Calculated properties

At the r2SCAN+rVV10 level, amorphous tantalum-oxygen (28.6 at.% Ta and 71.4 at.% O) (remark: a learned potential made the glass) shows a density of 7.66 g/cm³.